Task: estimate the r2SCAN+rVV10 result for amorphous SiCN (atomic ratio Si:C:N = 44:24:32, density 2.489 g/cm³) (remark: a learned potential made the glass; this method failed its lab check; its conductivities tend to be low).
Answer: Allen-Feldman thermal conductivity (600 K) 1.36 W/(m K)

Q: What does r2SCAN+rVV10 give for amorphous SnGaHfOx (Sn:Ga:Hf = 51:30:19) (remark: a learned potential made the glass; this method failed its lab check; its conductivities tend to be low)?
A: The Allen-Feldman thermal conductivity (600 K) is 0.948 W/(m K).

Q: What does r2SCAN+rVV10 give for amorphous Ge–Si–Se (26 at.% Ge, 5 at.% Si and 69 at.% Se) (remark: a learned potential made the glass; this method failed its lab check; its conductivities tend to be low)?
A: The Allen-Feldman thermal conductivity (600 K) is 0.143 W/(m K).

Task: estimate the r2SCAN+rVV10 result for amorphous SiO2-Na2O (32.5 mol% Na2O, balance SiO2) (remark: a learned potential made the glass; this method failed its lab check; its conductivities tend to be low).
Answer: Allen-Feldman thermal conductivity (100 K) 0.413 W/(m K), Allen-Feldman thermal conductivity (150 K) 0.540 W/(m K), Allen-Feldman thermal conductivity (200 K) 0.620 W/(m K), Allen-Feldman thermal conductivity (250 K) 0.675 W/(m K), Allen-Feldman thermal conductivity (400 K) 0.769 W/(m K) and Allen-Feldman thermal conductivity (500 K) 0.803 W/(m K)

Task: estimate the r2SCAN+rVV10 result for amorphous Al-La-Y-O-N (cation ratio Al:La:Y = 86:8:6, N/(N+O) = 0.3) (remark: a learned potential made the glass; this method failed its lab check; its conductivities tend to be low).
Answer: Allen-Feldman thermal conductivity (600 K) 1.40 W/(m K)

Q: What does r2SCAN+rVV10 give for amorphous ZrHfTaOx (Zr:Hf:Ta = 44:37:19) (remark: a learned potential made the glass; this method failed its lab check; its conductivities tend to be low)?
A: The Allen-Feldman thermal conductivity (600 K) is 1.06 W/(m K).

Task: estimate the r2SCAN+rVV10 result for amorphous Si–As–Te–Se (18 at.% Si, 19 at.% As, 18 at.% Te and 45 at.% Se) (remark: a learned potential made the glass; this method failed its lab check; its conductivities tend to be low).
Answer: Allen-Feldman thermal conductivity (100 K) 0.120 W/(m K), Allen-Feldman thermal conductivity (150 K) 0.127 W/(m K), Allen-Feldman thermal conductivity (200 K) 0.131 W/(m K), Allen-Feldman thermal conductivity (250 K) 0.133 W/(m K), Allen-Feldman thermal conductivity (400 K) 0.136 W/(m K) and Allen-Feldman thermal conductivity (500 K) 0.137 W/(m K)

Q: What does r2SCAN+rVV10 give for amorphous Ge–S (29 at.% Ge and 71 at.% S) (remark: a learned potential made the glass; this method failed its lab check; its conductivities tend to be low)?
A: The Allen-Feldman thermal conductivity (100 K) is 0.154 W/(m K), the Allen-Feldman thermal conductivity (150 K) is 0.174 W/(m K), the Allen-Feldman thermal conductivity (200 K) is 0.186 W/(m K), the Allen-Feldman thermal conductivity (250 K) is 0.192 W/(m K), the Allen-Feldman thermal conductivity (400 K) is 0.201 W/(m K) and the Allen-Feldman thermal conductivity (500 K) is 0.204 W/(m K).

Q: What does r2SCAN+rVV10 give for amorphous Ge–Sb–Te–Se (13 at.% Ge, 35 at.% Sb, 25 at.% Te and 27 at.% Se) (remark: a learned potential made the glass; this method failed its lab check; its conductivities tend to be low)?
A: The Allen-Feldman thermal conductivity (600 K) is 0.159 W/(m K).

Task: estimate the r2SCAN+rVV10 result for amorphous Sn44In39Ga17 oxide (remark: a learned potential made the glass; this method failed its lab check; its conductivities tend to be low).
Answer: Allen-Feldman thermal conductivity (100 K) 0.431 W/(m K), Allen-Feldman thermal conductivity (150 K) 0.569 W/(m K), Allen-Feldman thermal conductivity (200 K) 0.664 W/(m K), Allen-Feldman thermal conductivity (250 K) 0.731 W/(m K), Allen-Feldman thermal conductivity (400 K) 0.835 W/(m K) and Allen-Feldman thermal conductivity (500 K) 0.867 W/(m K)

Task: estimate the r2SCAN+rVV10 result for amorphous GeSnInZnOx (Ge:Sn:In:Zn = 29:27:23:21) (remark: a learned potential made the glass; this method failed its lab check; its conductivities tend to be low).
Answer: Allen-Feldman thermal conductivity (100 K) 0.408 W/(m K), Allen-Feldman thermal conductivity (150 K) 0.531 W/(m K), Allen-Feldman thermal conductivity (200 K) 0.613 W/(m K), Allen-Feldman thermal conductivity (250 K) 0.670 W/(m K), Allen-Feldman thermal conductivity (400 K) 0.758 W/(m K) and Allen-Feldman thermal conductivity (500 K) 0.785 W/(m K)

Q: What does r2SCAN+rVV10 give for amorphous SiZrBOx (Si:Zr:B = 56:23:21) (remark: a learned potential made the glass; this method failed its lab check; its conductivities tend to be low)?
A: The Allen-Feldman thermal conductivity (600 K) is 0.809 W/(m K).

Q: What does r2SCAN+rVV10 give for amorphous Sn68In21Al11 oxide (remark: a learned potential made the glass; this method failed its lab check; its conductivities tend to be low)?
A: The Allen-Feldman thermal conductivity (100 K) is 0.421 W/(m K), the Allen-Feldman thermal conductivity (150 K) is 0.565 W/(m K), the Allen-Feldman thermal conductivity (200 K) is 0.667 W/(m K), the Allen-Feldman thermal conductivity (250 K) is 0.740 W/(m K), the Allen-Feldman thermal conductivity (400 K) is 0.856 W/(m K) and the Allen-Feldman thermal conductivity (500 K) is 0.891 W/(m K).

Task: estimate the r2SCAN+rVV10 result for amorphous AlLaSiOx (Al:La:Si = 77:18:5) (remark: a learned potential made the glass; this method failed its lab check; its conductivities tend to be low).
Answer: Allen-Feldman thermal conductivity (600 K) 1.26 W/(m K)

Q: What does r2SCAN+rVV10 give for amorphous silicon zirconium oxide (Si0.77Zr0.23O2) (remark: a learned potential made the glass; this method failed its lab check; its conductivities tend to be low)?
A: The Allen-Feldman thermal conductivity (100 K) is 0.408 W/(m K), the Allen-Feldman thermal conductivity (150 K) is 0.549 W/(m K), the Allen-Feldman thermal conductivity (200 K) is 0.645 W/(m K), the Allen-Feldman thermal conductivity (250 K) is 0.715 W/(m K), the Allen-Feldman thermal conductivity (400 K) is 0.843 W/(m K) and the Allen-Feldman thermal conductivity (500 K) is 0.891 W/(m K).

Task: estimate the r2SCAN+rVV10 result for amorphous AlSiOx (Al:Si = 65:35) (remark: a learned potential made the glass; this method failed its lab check; its conductivities tend to be low).
Answer: Allen-Feldman thermal conductivity (100 K) 0.497 W/(m K), Allen-Feldman thermal conductivity (150 K) 0.755 W/(m K), Allen-Feldman thermal conductivity (200 K) 0.947 W/(m K), Allen-Feldman thermal conductivity (250 K) 1.09 W/(m K), Allen-Feldman thermal conductivity (400 K) 1.33 W/(m K) and Allen-Feldman thermal conductivity (500 K) 1.41 W/(m K)

Task: estimate the r2SCAN+rVV10 result for amorphous HfLaTaOx (Hf:La:Ta = 55:36:9) (remark: a learned potential made the glass; this method failed its lab check; its conductivities tend to be low).
Answer: Allen-Feldman thermal conductivity (100 K) 0.400 W/(m K), Allen-Feldman thermal conductivity (150 K) 0.537 W/(m K), Allen-Feldman thermal conductivity (200 K) 0.637 W/(m K), Allen-Feldman thermal conductivity (250 K) 0.708 W/(m K), Allen-Feldman thermal conductivity (400 K) 0.818 W/(m K) and Allen-Feldman thermal conductivity (500 K) 0.850 W/(m K)

Q: What does r2SCAN+rVV10 give for amorphous Ge–As–Te (26 at.% Ge, 30 at.% As and 44 at.% Te) (remark: a learned potential made the glass; this method failed its lab check; its conductivities tend to be low)?
A: The Allen-Feldman thermal conductivity (600 K) is 0.144 W/(m K).

Q: What does r2SCAN+rVV10 give for amorphous Hf-Zr-Al-O-N (cation ratio Hf:Zr:Al = 50:34:16, N/(N+O) = 0.23) (remark: a learned potential made the glass; this method failed its lab check; its conductivities tend to be low)?
A: The Allen-Feldman thermal conductivity (100 K) is 0.403 W/(m K), the Allen-Feldman thermal conductivity (150 K) is 0.567 W/(m K), the Allen-Feldman thermal conductivity (200 K) is 0.692 W/(m K), the Allen-Feldman thermal conductivity (250 K) is 0.784 W/(m K), the Allen-Feldman thermal conductivity (400 K) is 0.933 W/(m K) and the Allen-Feldman thermal conductivity (500 K) is 0.980 W/(m K).

Task: estimate the r2SCAN+rVV10 result for amorphous Ge–As–Se (32 at.% Ge, 28 at.% As and 40 at.% Se) (remark: a learned potential made the glass; this method failed its lab check; its conductivities tend to be low).
Answer: Allen-Feldman thermal conductivity (600 K) 0.180 W/(m K)

Task: estimate the r2SCAN+rVV10 result for amorphous AlSiOx (Al:Si = 61:39) (remark: a learned potential made the glass; this method failed its lab check; its conductivities tend to be low).
Answer: Allen-Feldman thermal conductivity (100 K) 0.485 W/(m K), Allen-Feldman thermal conductivity (150 K) 0.725 W/(m K), Allen-Feldman thermal conductivity (200 K) 0.902 W/(m K), Allen-Feldman thermal conductivity (250 K) 1.03 W/(m K), Allen-Feldman thermal conductivity (400 K) 1.25 W/(m K) and Allen-Feldman thermal conductivity (500 K) 1.33 W/(m K)

Task: estimate the r2SCAN+rVV10 result for amorphous Al44Ti33Si17La6 oxide (remark: a learned potential made the glass; this method failed its lab check; its conductivities tend to be low).
Answer: Allen-Feldman thermal conductivity (600 K) 1.32 W/(m K)

Task: estimate the r2SCAN+rVV10 result for amorphous SiC4 (density 2.629 g/cm³) (remark: a learned potential made the glass; this method failed its lab check; its conductivities tend to be low).
Answer: Allen-Feldman thermal conductivity (600 K) 1.74 W/(m K)

Task: estimate the r2SCAN+rVV10 result for amorphous Al77Ti23 oxide (remark: a learned potential made the glass; this method failed its lab check; its conductivities tend to be low).
Answer: Allen-Feldman thermal conductivity (600 K) 1.76 W/(m K)

Q: What does r2SCAN+rVV10 give for amorphous aluminum lanthanum oxide (Al0.8La0.2O1.5) (remark: a learned potential made the glass; this method failed its lab check; its conductivities tend to be low)?
A: The Allen-Feldman thermal conductivity (600 K) is 1.26 W/(m K).

Task: estimate the r2SCAN+rVV10 result for amorphous Bi58Hf24Ta18 oxide (remark: a learned potential made the glass; this method failed its lab check; its conductivities tend to be low).
Answer: Allen-Feldman thermal conductivity (100 K) 0.313 W/(m K), Allen-Feldman thermal conductivity (150 K) 0.420 W/(m K), Allen-Feldman thermal conductivity (200 K) 0.500 W/(m K), Allen-Feldman thermal conductivity (250 K) 0.557 W/(m K), Allen-Feldman thermal conductivity (400 K) 0.646 W/(m K) and Allen-Feldman thermal conductivity (500 K) 0.672 W/(m K)

Q: What does r2SCAN+rVV10 give for amorphous Si7H3 (density 1.919 g/cm³) (remark: a learned potential made the glass; this method failed its lab check; its conductivities tend to be low)?
A: The Allen-Feldman thermal conductivity (600 K) is 0.524 W/(m K).

Q: What does r2SCAN+rVV10 give for amorphous TiZrTaOx (Ti:Zr:Ta = 38:34:28) (remark: a learned potential made the glass; this method failed its lab check; its conductivities tend to be low)?
A: The Allen-Feldman thermal conductivity (600 K) is 1.07 W/(m K).

Q: What does r2SCAN+rVV10 give for amorphous Si–Te (48 at.% Si and 52 at.% Te) (remark: a learned potential made the glass; this method failed its lab check; its conductivities tend to be low)?
A: The Allen-Feldman thermal conductivity (100 K) is 0.120 W/(m K), the Allen-Feldman thermal conductivity (150 K) is 0.130 W/(m K), the Allen-Feldman thermal conductivity (200 K) is 0.136 W/(m K), the Allen-Feldman thermal conductivity (250 K) is 0.140 W/(m K), the Allen-Feldman thermal conductivity (400 K) is 0.144 W/(m K) and the Allen-Feldman thermal conductivity (500 K) is 0.145 W/(m K).

Q: What does r2SCAN+rVV10 give for amorphous Ga–Ge–Se (5 at.% Ga, 25 at.% Ge and 70 at.% Se) (remark: a learned potential made the glass; this method failed its lab check; its conductivities tend to be low)?
A: The Allen-Feldman thermal conductivity (600 K) is 0.153 W/(m K).

Q: What does r2SCAN+rVV10 give for amorphous SnInSiOx (Sn:In:Si = 38:32:30) (remark: a learned potential made the glass; this method failed its lab check; its conductivities tend to be low)?
A: The Allen-Feldman thermal conductivity (600 K) is 0.734 W/(m K).

Q: What does r2SCAN+rVV10 give for amorphous As41Ge28Te24Se7 (remark: a learned potential made the glass; this method failed its lab check; its conductivities tend to be low)?
A: The Allen-Feldman thermal conductivity (100 K) is 0.150 W/(m K), the Allen-Feldman thermal conductivity (150 K) is 0.159 W/(m K), the Allen-Feldman thermal conductivity (200 K) is 0.163 W/(m K), the Allen-Feldman thermal conductivity (250 K) is 0.165 W/(m K), the Allen-Feldman thermal conductivity (400 K) is 0.167 W/(m K) and the Allen-Feldman thermal conductivity (500 K) is 0.167 W/(m K).